transition-state theory on r2SCAN+rVV10 gives the reaction Si-N + CH3OH → Si-OCH3 + H-N of one molecule with one Si-N bond in amorphous SiOCN with 11% H (modelled as Si40O40N18C10H14) (at one 1.74 Å bond picked for a low transition state, with the attacked Si bonded to 1 O and 3 N, and the leaving N to 3 Si at angles of 110° and 115° to the bond) (remark: not checked against measurements; the glass is a bond-switching model; the attacked bond doesn't fully break; no tunnelling or back reaction) a log₁₀ A (pre-exponential factor A in s⁻¹, with zero-point correction, 25 °C) of 13.8, a decadic logarithm of the rate coefficient in s⁻¹ for a molecule in the site neighbouring the bond at 400 °C of 6.4, a log10 per-bond rate (s⁻¹, equilibrated with 1 bar of gas, 400 °C) of 4.3, a log₁₀ A (pre-exponential factor A in s⁻¹, with zero-point correction, 400 °C) of 12.7, a decadic logarithm of the rate coefficient in s⁻¹ for a molecule in the site neighbouring the bond at 900 °C of 8.7 and a log10 per-bond rate (s⁻¹, equilibrated with 1 bar of gas, 900 °C) of 4.6. optB88-vdW//rev-vdW-DF2 gives Mo(cyclo[CCHCHCHCHCH]) adsorbed on Si-terminated Mo3Si(110) precovered with 17.7 Si per nm² (1.35 nm² cell) (remark: the same calculation in rev-vdW-DF2 missed its lab check on clean surfaces; the surface itself rearranges; the layer rearranges into a lower form than its reference; the search may have missed a lower arrangement of the layer) an E_form (ref. Mo(s), CH4(g), H2(g)) of 5.63 eV and a change in adsorption energy relative to the clean surface (positive = weaker binding) of -0.23 eV.